the Cl + Ga system (two neutral atoms in free space) (lowest electronic state obtained, classical binary collision, repulsive part of the potential only, energy in the centre-of-mass frame) was studied in scalar-relativistic MP2 (remark: not checked against measurements), where its momentum transfer cross-section σ_mt at a collision energy of 100 eV equals 3.34 Å², its momentum transfer cross-section σ_mt at a collision energy of 300 eV equals 1.94 Å², its momentum transfer cross-section σ_mt at a collision energy of 1000 eV equals 1.01 Å² and its momentum transfer cross-section σ_mt at a collision energy of 3000 eV equals 0.482 Å².
Within scalar-relativistic LDA, the Sc + Ga system (two neutral atoms in free space) (lowest electronic state obtained, classical binary collision, repulsive part of the potential only, energy in the centre-of-mass frame) (remark: not checked against measurements) is found to have a momentum transfer cross-section σ_mt at a collision energy of 100 eV of 3.59 Å², a momentum transfer cross-section σ_mt at a collision energy of 300 eV of 2.11 Å², a momentum transfer cross-section σ_mt at a collision energy of 1000 eV of 1.07 Å² and a momentum transfer cross-section σ_mt at a collision energy of 3000 eV of 0.543 Å².
Within scalar-relativistic CCSD(T), the Br + Bi system (two neutral atoms in free space) (lowest electronic state obtained, classical binary collision, repulsive part of the potential only, energy in the centre-of-mass frame) (remark: not checked against measurements) is found to have a momentum transfer cross-section σ_mt at a collision energy of 100 eV of 5.54 Å², a momentum transfer cross-section σ_mt at a collision energy of 300 eV of 3.51 Å², a momentum transfer cross-section σ_mt at a collision energy of 1000 eV of 1.98 Å² and a momentum transfer cross-section σ_mt at a collision energy of 3000 eV of 1.08 Å².
Within scalar-relativistic ωB97M-V, an isolated pair of neutral Ar and Ta atoms (lowest electronic state found, classical scattering by the repulsive part of the potential, by centre-of-mass energy) (remark: not checked against measurements) is found to have a momentum transfer cross-section σ_mt at a collision energy of 100 eV of 4.34 Å², a momentum transfer cross-section σ_mt at a collision energy of 300 eV of 2.62 Å², a momentum transfer cross-section σ_mt at a collision energy of 1000 eV of 1.39 Å² and a momentum transfer cross-section σ_mt at a collision energy of 3000 eV of 0.718 Å².
the Mn + Br system (two neutral atoms in free space) (lowest electronic state obtained, classical binary collision, repulsive part of the potential only, energy in the centre-of-mass frame) was studied in scalar-relativistic Hartree-Fock (remark: not checked against measurements), where its momentum transfer cross-section σ_mt at a collision energy of 100 eV equals 4.01 Å², its momentum transfer cross-section σ_mt at a collision energy of 300 eV equals 2.43 Å², its momentum transfer cross-section σ_mt at a collision energy of 1000 eV equals 1.27 Å² and its momentum transfer cross-section σ_mt at a collision energy of 3000 eV equals 0.624 Å².
the Ni + Au system (two neutral atoms in free space) (lowest electronic state obtained, classical binary collision, repulsive part of the potential only, energy in the centre-of-mass frame) was studied in scalar-relativistic r2SCAN (remark: not checked against measurements), where its momentum transfer cross-section σ_mt at a collision energy of 100 eV equals 4.42 Å², its momentum transfer cross-section σ_mt at a collision energy of 300 eV equals 2.85 Å², its momentum transfer cross-section σ_mt at a collision energy of 1000 eV equals 1.63 Å² and its momentum transfer cross-section σ_mt at a collision energy of 3000 eV equals 0.917 Å².
an isolated pair of neutral Cs and Bi atoms (lowest electronic state found, classical scattering by the repulsive part of the potential, by centre-of-mass energy) was studied in scalar-relativistic LDA (remark: not checked against measurements), where its momentum transfer cross-section σ_mt at a collision energy of 100 eV equals 6.61 Å², its momentum transfer cross-section σ_mt at a collision energy of 300 eV equals 4.20 Å², its momentum transfer cross-section σ_mt at a collision energy of 1000 eV equals 2.40 Å² and its momentum transfer cross-section σ_mt at a collision energy of 3000 eV equals 1.33 Å².
Within scalar-relativistic Hartree-Fock, the S + Kr system (two neutral atoms in free space) (lowest electronic state obtained, classical binary collision, repulsive part of the potential only, energy in the centre-of-mass frame) (remark: not checked against measurements) is found to have a momentum transfer cross-section σ_mt at a collision energy of 100 eV of 4.03 Å², a momentum transfer cross-section σ_mt at a collision energy of 300 eV of 2.34 Å², a momentum transfer cross-section σ_mt at a collision energy of 1000 eV of 1.11 Å² and a momentum transfer cross-section σ_mt at a collision energy of 3000 eV of 0.525 Å².
an isolated pair of neutral Ga and Pd atoms (lowest electronic state found, classical scattering by the repulsive part of the potential, by centre-of-mass energy) was studied in scalar-relativistic r2SCAN (remark: not checked against measurements), where its momentum transfer cross-section σ_mt at a collision energy of 100 eV equals 4.30 Å², its momentum transfer cross-section σ_mt at a collision energy of 300 eV equals 2.76 Å², its momentum transfer cross-section σ_mt at a collision energy of 1000 eV equals 1.49 Å² and its momentum transfer cross-section σ_mt at a collision energy of 3000 eV equals 0.805 Å².
Within scalar-relativistic ωB97M-V, the Cl + Fe system (two neutral atoms in free space) (lowest electronic state obtained, classical binary collision, repulsive part of the potential only, energy in the centre-of-mass frame) (remark: not checked against measurements) is found to have a momentum transfer cross-section σ_mt at a collision energy of 100 eV of 3.00 Å², a momentum transfer cross-section σ_mt at a collision energy of 300 eV of 1.79 Å², a momentum transfer cross-section σ_mt at a collision energy of 1000 eV of 0.927 Å² and a momentum transfer cross-section σ_mt at a collision energy of 3000 eV of 0.435 Å².
Within scalar-relativistic Hartree-Fock, the Na + Rh system (two neutral atoms in free space) (lowest electronic state obtained, classical binary collision, repulsive part of the potential only, energy in the centre-of-mass frame) (remark: not checked against measurements) is found to have a momentum transfer cross-section σ_mt at a collision energy of 100 eV of 3.41 Å², a momentum transfer cross-section σ_mt at a collision energy of 300 eV of 2.00 Å², a momentum transfer cross-section σ_mt at a collision energy of 1000 eV of 0.984 Å² and a momentum transfer cross-section σ_mt at a collision energy of 3000 eV of 0.467 Å².
the F + Lu system (two neutral atoms in free space) (lowest electronic state obtained, classical binary collision, repulsive part of the potential only, energy in the centre-of-mass frame) was studied in scalar-relativistic r2SCAN (remark: not checked against measurements), where its momentum transfer cross-section σ_mt at a collision energy of 100 eV equals 2.87 Å², its momentum transfer cross-section σ_mt at a collision energy of 300 eV equals 1.78 Å², its momentum transfer cross-section σ_mt at a collision energy of 1000 eV equals 0.948 Å² and its momentum transfer cross-section σ_mt at a collision energy of 3000 eV equals 0.468 Å².